First-principles data

Compound  Symmetry  System  Functional  Remark  ΔEf [eV]
rhombohedral ordered InP0.375As0.625  R3m  neutral In vacancy (V_In) (site 3 of 8), 48-atom supercell, elemental reference states  PBEsol  doubtful  4.2
orthorhombic ordered In0.125Ga0.875Sb  Pmm2  neutral Sb vacancy (V_Sb) (site 4 of 6), 32-atom supercell, elemental reference states  HSE06  doubtful: it includes the strain energy of another functional's geometry  4.0
orthorhombic ordered InAs0.75Sb0.25  Pmm2  neutral F at an interstitial site (F_i), 32-atom supercell, elemental reference states  SevenNet-l3i5 (machine-learned potential)  -  -2.8
tetragonal La2Ir2Pt2P3  I-4m2  neutral P vacancy (V_P) (4-fold site), 36-atom supercell, elemental reference states  PET-MAD-S 1.6 (machine-learned potential)  -  3.2
MgCd2Te3  P3m1  neutral Mg vacancy (site 1 of 2), 36-atom cell, from the pure elements  HSE06  doubtful: it includes the strain energy of another functional's geometry  4.8
cubic Rb2LiLuCl6  Fm-3m  neutral Cl vacancy (V_Cl), 40-atom supercell, elemental reference states  PBEsol  -  4.5
trigonal Ba3Sc2WO9  P-3m1  neutral O vacancy (V_O) (next to 2 Sc), 30-atom supercell, elemental reference states  r2SCAN  -  6.3
tetragonal ZrIrGa5  P4/mmm  neutral Ir antisite on the Ga site (Ir_Ga) (11-fold site), 28-atom supercell, elemental reference states  r2SCAN  -  -0.2
MgZn2S3  Cmc21  neutral Zn vacancy, 48-atom cell, from the pure elements  r2SCAN+D4  -  5.0
monoclinic LuTaO4  P21/c  neutral interstitial Ta (Ta_i), 48-atom supercell, elemental reference states  r2SCAN  -  5.2
HfSnO4  Pmmm  neutral Sn vacancy (site 2 of 2), 24-atom cell, from the pure elements  HSE06  doubtful: it includes the strain energy of another functional's geometry  13.6
monoclinic SnPtS3Se  Cm  neutral S antisite on the Se site (S_Se), 36-atom supercell, elemental reference states  rVV10  -  -0.3